Calculated properties

Crystal	Space group	Case	Method	Cleavage energy E$_{cl}$ [J m-2]
ScVAs2Br2	Pm	sheet, 1 layer	PBE+D3(BJ)	0.41
WMoS$_{2}$Se$_{2}$	#8	isolated sheet, 1 layer	PBE+D3(BJ)	0.53